Computed values

The (In(Zn)–V(Zn)) defect complex in B4 zinc(II) oxide (charge +1, spin 1, about Cs symmetry, nucleus: Zn with 4 O at 1.94 to 2.00 Å, 2.0 Å from the atom with the most spin, mean of 2 alike, the higher in isotropic coupling's size of 2 such) was studied in hybrid DFT (HSE06) (remark: the isotropic part lacks core polarization), where its isotropic hyperfine coupling constant of ⁶⁷Zn equals -9.79 MHz and its b(⁶⁷Zn) (hyperfine convention A∥ = a + 2b) equals -0.95 MHz.